Calculated properties

formula	space group	system	method	remark	result
Ge2SnPbC2	Imm2	1 + 1 superlattice	hybrid DFT (HSE06)	doubtful: the cells may differ in a second way, such as a distortion that only some of them made, so their differences needn't come from the stated change	volume 20.9 Å³ per atom
Hf-Al compound Hf₂Al	Cmcm	-	r2SCAN-L	-	density of states within about 0.4 eV of the Fermi level 0.789 states/eV per atom
Ir-Sn compound IrSn₂	Fm3̄m	-	DFT (r2SCAN)	-	formation energy -0.31 eV per atom
Ru3AsP	P3m1	3 + 3 superlattice	DFT (r2SCAN)	-	formation energy -0.33 eV per atom